DFT results

With r2SCAN, we obtain for Ti2Ca2BaH14 (#139) an in-plane (ab) electron effective mass of 1.3 m_e and an electron effective mass along c of 1.1 m_e.